compound	symmetry	case	functional	remark	result
YAgAl	No. 156	copper atom occupying a silver lattice site, substituted fraction x = 1/18	SCAN+rVV10	-	average DOS within approximately ±0.4 eV of the Fermi level 0.534 states/eV per atom
Ta4Mo	-	(100)-cut slab, ~11 Å thick ({210} of the parent cubic lattice), outermost Ta replaced by Zr	HSE06	-	calculated E_gap 0.00 eV
MgCo4Ga3	No. 166	-	r2SCAN	-	lowest zone-center optical phonon frequency (negative if imaginary) 139.3 cm⁻¹
Ga8Te4Se3S	No. 1	bismuth atom occupying a selenium lattice site (site 2 of 3), substituted fraction x = 1/6	rVV10	-	lattice constant a 4.033 angstrom; lattice parameter b 6.971 angstrom; lattice parameter c 16.84 angstrom; average nearest-neighbor distance at the 3-coordinate dopant site 2.721 angstrom; atomic volume change ΔΩ/Ω0 1.659 %
Hf3RuZn2	P4/mmm	(110) surface, 9.1 Å film	MACE-MPA-0 (machine-learned potential)	-	E_surf 1.66 J/m^2
PbCd2ZnSe4	No. 8	-	r2SCAN	-	formation energy from the elements -0.66 eV/atom
PbSi3	No. 115	indium atom occupying a lead lattice site, substituted fraction x = 1/8	WC	doubtful: it includes the strain energy of another functional's geometry	substitution energy E_sub -0.22 eV
Heusler LiNi2Ge	Fm-3m	Au substituting for Ni, 1 in 16	r2SCAN	-	average DOS within approximately ±0.4 eV of the Fermi level 0.574 states/eV per atom
Pt2ZnGa2	P4/mbm	(100) surface, 10.4 Å film	HISS	-	E_vac − EF 4.96 eV
HfMoWO9	P4mm	-	HISS	-	average DOS within approximately ±0.4 eV of the Fermi level 0.138 states/eV per atom; spin polarisation in the vicinity of the Fermi level -99.87 %; highest spin magnetic moment among all atomic sites 0.581 Bohr magnetons
Cs4ZnCdSb2H2	Pm	-	PBEsol	-	transverse elastic wave velocity in the polycrystal 1.247 km/s; Debye temperature derived from elastic moduli 125.9 K
CdZn5O6	C222	neutral Zn vacancy (site 2 of 3), 24-atom cell, from the pure elements	HSE06	doubtful: it includes the strain energy of another functional's geometry	defect formation enthalpy ΔHf 6.45 eV
Hf4FeCu3	No. 47	cadmium atom occupying a copper lattice site (next to 4 Cu, 2 Fe and 8 Hf), substituted fraction x = 1/12	rev-vdW-DF2	doubtful: it includes the strain energy of another functional's geometry	substitution energy E_sub 0.90 eV
Ca3PdAl3Ge2	No. 189	-	PBEsol	-	bulk modulus B0 71 GPa
Hf3TiBi2P2(11-20)	No. 156	5.6 Å thick layer	HSE06	doubtful	calculated E_gap 0.21 eV
La4PdZn	P4/mcc	(101) surface, 7.0 Å film	WC	-	average DOS within approximately ±0.2 eV of the Fermi level 1.333 states/eV per atom